DFT results

PBEsol on r²SCAN+rVV10 geometries run on vacuum-separated ZrO2 (-111) slab containing 6 cation layers and constructed from the monoclinic structure (space group P21/c), bare, doped with 1 La for Zr and 1 interstitial H per 44 Å² cell, dopants in the outermost cation layer (remark: the same calculation in r2SCAN+rVV10 missed its lab check) finished: segregation energy from the film's middle (negative if favorable) = -2.339 eV per La
LDA on r²SCAN+rVV10 geometries run on slab model of the tetragonal HfO2 (101) surface (P42/nmc, free-standing, 6 cation layers), indexed on a 3.6 × 3.6 × 5.2 Å cell, bare, doped with 2 La for Hf and 1 O vacancy per 45 Å² cell, dopants in the second cation layer (remark: the same calculation in r2SCAN+rVV10 missed its lab check; the doped film is only metastable; includes the doped film's leaving its phase with the dopants in the middle) finished: segregation energy from the film's middle (negative if favorable) = 0.025 eV per La
r²SCAN on r²SCAN+rVV10 geometries run on vacuum-separated Hf0.5Zr0.5O2 (100) slab containing 6 cation planes and constructed from the non-centrosymmetric orthorhombic structure (space group Pca2_1), polar axis c, Hf and Zr in alternate planes, 1×2 cell, bare, doped with 1 La for Hf and 1 interstitial H per 51 Å² cell, dopants in the second cation layer at the face with the lower vacuum level before doping (remark: the same calculation in r2SCAN+rVV10 missed its lab check; includes a move of the H to the surface) finished: segregation energy from the film's middle (negative if favorable) = -0.943 eV per La